Computed values

Compound, Case, Functional, Remark, Lower limit of log10 r_uptake(W(110)) − log10 r_uptake(SiOCH) at 150 °C, "Upper limit of the common logarithm of the uptake rate on W(110) divided by that on SiOCH, 150 °C"
clean W(110) vs. SiOCH modelled as methylated a-SiO2 with 2.8 Si-CH3/nm² and 1.4 OH/nm², "initial uptake of bis(ethylcyclopentadienyl)ruthenium after the inhibitor 3-hexyne (100 Pa; a layer with a one-molecule gap in each cell wherever it stays), precursor partial pressure 10 Pa", transition-state theory on rev-vdW-DF2//r2SCAN+rVV10 (no better than guessing on published processes), "this method missed its lab check on sticking probabilities; first steps on ideal surfaces, not a film's selectivity; one patch of a glass that a learned potential made; the limits are for a further step that takes 1 s or no time; the slab may have a lower form; this approach missed its lab check on selectivity; uptake on SiOCH may be too high; uptake on W(110) may be too low", 12.3, 15.3